compound, space group, system, method, remark, result, observed
indium monoselenide (InSe), "Pnma, No. 62", -, DFT-HSE06, -, "computed smallest direct band-gap energy E_g,dir 2.04 eV", "InSe (rhombohedral, R3m): smallest direct gap 1.35 eV"
ZnFeO2, "P42/mmc, No. 131", -, r²SCAN+U, -, formation energy from the elements -1.53 eV/atom, -
HgGa4P4Se, "R3m, No. 160", -, "AMSET without the carriers' screening of phonons (r²SCAN's bands fitted to HSE06's, with spin-orbit coupling)", -, "μ_n at 600 K from AMSET 168 cm² V⁻¹ s⁻¹; n-type PF_max at 600 K calculated with AMSET 34.6 μW/(cm K²); n-type Seebeck coefficient S (10¹⁹ cm⁻³, 600 K, AMSET) -235 uV/K; ZT at optimal n-type doping (T = 600 K, assumed κ_L) 0.61; μ_e (AMSET, 600 K, second-best axis) 175 cm² V⁻¹ s⁻¹; intrinsic electron–polar-phonon scattering rate at 600 K 55.4 per ps", -
BaSrSn2Ge2Sb2As2, P42, -, DFT-HSE06, -, volume 30.7 Å³/atom, -
CsInTe2, "I-42d, No. 122", "temperature: 300, bands: hse06, carriers: electrons, doping: 19", phonons at Γ and the response to a field (r²SCAN+rVV10), -, "relative permittivity ε_r (static, AMSET input) 10.1; effective polar optical phonon energy 13 meV", -
V2Mo2O11, "R-3m, No. 166", -, "r²SCAN+U, of the electrons alone, at long wavelengths", -, Δn 0.302; refractive index 2.559, -
InBi2, P4/nmm, -, DFT-r2SCAN, -, formation energy from the elements 0.06 eV/atom, -
NdCrOSe2, "C2/m, No. 12", -, DFT-r2SCAN, 4f moments left out; the magnetic order is undecided, highest magnetic moment on any atom 2.93 μB; saturation magnetization 0.00 T; energy by which FM order is favored over the best competing order -4 meV per magnetic atom, -
RbAg2, "P6/mmm, No. 191", -, r²SCAN+rVV10, -, volume 31.2 Å³/atom, -
Nd3MoCr2B12(133) slab, "C2/m, No. 12", -, DFT-r2SCAN, -, surface energy per unit area 2.23 J/m^2, -
CsAlO2, P2/m, (100) surface, DFT-r2SCAN, -, surface energy per unit area 0.57 J/m^2, -
CaLaNd2Te4, P4/mmm, -, DFT-r2SCAN, -, crystallographic density D_x 6.20 g cm⁻³; E_compound − E_competing phases 24 meV/atom; density of states at the Fermi energy 0.49 per eV per atom, -
CuMg4O5, "P-1, No. 2", -, r²SCAN+U+rVV10, -, highest magnetic moment on any atom 0.71 μB; saturation magnetization 0.00 T; energy by which FM order is favored over the best competing order -0.8 meV per magnetic atom, -
rhombohedral lead zirconium oxide, "R3c, No. 161", -, r²SCAN+rVV10, -, maximum acousto-optic figure of merit M_2 for longitudinal waves 10.85 10⁻¹⁵ s³/kg; max. Brillouin FOM (n⁷p²/ρv) 485 10⁻⁹ m² s/kg; pressure derivative of the average refractive index (dn/dP) 10.17 10⁻³ per GPa; maximum stress-optic constant C 7.74 per TPa, -
Ga9ON7, "P3m1, No. 156", -, DFT-r2SCAN, -, volume 12.2 Å³/atom, -
Sr2Bi2O5, "Pnma, No. 62", -, DFT-HSE06, -, "computed smallest direct band-gap energy E_g,dir 3.27 eV; computed electronic band gap E_g with SOC included 3.16 eV", -